DFT results

Interstitial H in CdSbP (space group C2) was studied in HSE06 hybrid DFT, where its trap level E<sub>t</sub> − E<sub>v</sub> (+/0) equals 0.71 eV and its trap depth E<sub>c</sub> − E<sub>t</sub> (+/0) equals 0.00 eV.

The V<sub>Ge</sub>-Sb<sub>Ge</sub> associate in tetragonal GeO<sub>2</sub> was studied in r2SCAN meta-GGA (remark: the host may rearrange around Sb_Ge–v_Ge(0)), where its trap level E<sub>t</sub> − E<sub>v</sub> (0/2−) equals 0.46 eV.

Cd vacancy in Mg2CdTe3 (space group Cc) was studied in HSE06 hybrid DFT (remark: further charges may be stable), where its trap level E<sub>t</sub> − E<sub>v</sub> (2+/0) equals 0.65 eV, its trap depth E<sub>c</sub> − E<sub>t</sub> (2+/0) equals 2.06 eV, its trap level E<sub>t</sub> − E<sub>v</sub> (0/−) equals 0.83 eV, its trap depth E<sub>c</sub> − E<sub>t</sub> (0/−) equals 1.88 eV, its trap level E<sub>t</sub> − E<sub>v</sub> (−/2−) equals 1.01 eV and its trap depth E<sub>c</sub> − E<sub>t</sub> (−/2−) equals 1.70 eV.

Within r2SCAN meta-GGA, the Sc<sub>Zr</sub>-C<sub>O</sub> associate in m-ZrO<sub>2</sub> (remark: C_O–Sc_Zr(+3) has rearranged away from the named sites) is found to have a trap level E<sub>t</sub> − E<sub>v</sub> (5+/3+) of 1.70 eV and a trap level E<sub>t</sub> − E<sub>v</sub> (3+/+) of 2.33 eV.

Within HSE06 hybrid DFT, a Cu<sub>C</sub> center in 4H-SiC (space group P6<sub>3</sub>mc, hexagonal) (position 2a, x/a = 0, y/b = 0, z/c = 0.19) (remark: further charges may be stable) is found to have a trap level E<sub>t</sub> − E<sub>v</sub> (0/−) of 2.57 eV, a trap depth E<sub>c</sub> − E<sub>t</sub> (0/−) of 0.57 eV, a trap level E<sub>t</sub> − E<sub>v</sub> (−/2−) of 3.06 eV and a trap depth E<sub>c</sub> − E<sub>t</sub> (−/2−) of 0.08 eV.

Within r2SCAN meta-GGA, the F<sub>i</sub>-Sb<sub>Si</sub> associate in zinc-blende SiGe (ordered alloy) (remark: Sb_Si–F_i(+2) can rearrange into a lower defect; at or just beyond a band edge in HSE06) is found to have a trap level E<sub>t</sub> − E<sub>v</sub> (2+/0) of -0.27 eV.

Interstitial H in Sc2GeTe4 (space group C2/m) was studied in HSE06 hybrid DFT, where its trap level E<sub>t</sub> − E<sub>v</sub> (+/−) equals 0.32 eV and its trap depth E<sub>c</sub> − E<sub>t</sub> (+/−) equals 0.48 eV.

Within r2SCAN+rVV10 with HSE06 band edges, an I<sub>Te</sub> center in tetragonal CdBeTe<sub>2</sub> (space group I-42d, tetragonal) is found to have a trap level E<sub>t</sub> − E<sub>v</sub> (+/−) of 2.12 eV and a trap depth E<sub>c</sub> − E<sub>t</sub> (+/−) of 0.61 eV.